Compound, Space group, Functional, Theoretical E_gap [eV]
TiAu5, #65, MS0, 0.0
GePoS, #11, HSE06, 0.0